Ba2UPbO6 (Fm-3m); DSH; calculated smallest direct gap 3.274 eV
Pb3CdSe2Te2 (R-3m), -1.5% biaxial strain in the (11-20) plane; PET-MAD-S 1.6 (machine-learned potential); energy relative to the unstrained cell 2.403 meV/atom; mean in-plane stress, positive in tension -0.875 GPa
Mg2Au3Ag4 (C2/m); DFT (r2SCAN); lattice constant a 9.399 Å; lattice constant b 4.093 Å; lattice constant c 8.667 Å; density 11.39 g/cm³; mean distance to the nearest neighbour 2.843 Å; β of the conventional cell 110.6 °
Pt4CoCu3O8 (R-3m); hybrid DFT (HSE06) (remark: doubtful); net magnetic moment 0.01 μB per atom
Zr2MoGe2 (P4/mbm); WC; calculated band gap 0.00 eV
NbRu2Co (Pmm2); DFT-PBEsol (remark: without LO-TO splitting); highest zone-center phonon frequency 231 cm⁻¹
NbSn2S5Se (P3m1), -2.25% uniaxial strain along [11-20], other dimensions held; r²SCAN+rVV10; density of states within about 0.2 eV of the Fermi level 0.248 states/eV per atom; energy relative to the unstrained cell 5.477 meV/atom; uniaxial stress, positive in tension -3.483 GPa
NaAgPbSe2 (P2/c); DFT (LDA) (remark: doubtful: it includes the strain energy of another functional's geometry); formation energy -0.45 eV per atom